Calculated properties

CdCu<sub>2</sub>SeSiTe<sub>3</sub> (Cm), -1% [100] uniaxial strain; evGW0@r²SCAN; computed minimum direct band gap: 0.953 eV